Simulation summary

ZrIr4Ga (F-43m) by r²SCAN → computed band gap 0.00 eV
RbOH (Cmcm), +1% biaxial strain in the (001) plane by PBE0@PBE → computed band gap 5.29 eV
AlB$_{3}$N$_{4}$ (Imm2), at 2 gigapascals by r²SCAN → computed band gap 2.89 eV
TaMoS$_{2}$Se$_{2}$ (P3m1), same cell size and shape as MoReS$_{2}$Se$_{2}$ by WC → computed band gap 0.00 eV
SnSi$_{2}$O$_{6}$ (C2), biaxially strained by -1.5% in the (001) plane by HSE06@PBE → computed band gap 5.24 eV
AgK$_{5}$S$_{3}$ (P$\bar{6}$2m), same cell size and shape as K$_{5}$AgSe$_{3}$ by HSE → computed band gap 1.89 eV
ordered CdS$_{0.5}$Se$_{0.5}$ (P3m1), -0.75% strain applied along the [0001] axis by HSE06@PBE → computed band gap 1.50 eV
SnHfSi2O8 (Cmmm) by HSEsol → computed band gap 4.27 eV